Computed values

A surface Mo atom (bonded to O and 10 Mo, and to 2 O of the adsorbate; 1.1 Å below the adsorbate-free surface's top heavy atom) beside reacted acetylacetone (enol) (split into C5H7O2 (on Mo) and H (on Mo)) on O(2×1)/Mo(110) with threefold-hollow adsorption at θ_O = 0.5 (coverage 0.89 per nm²) was studied in PBEsol ΔSCF on r2SCAN+rVV10 geometries (remark: its lab check passed, but had no case like this; other products may be lower), where its binding energy E_b of the molybdenum 3d5/2 level with respect to the Fermi energy after calibration to one experimental line equals 228.38 eV and its ΔE_B(Mo 3d5/2) relative to the substrate line equals 0.48 eV.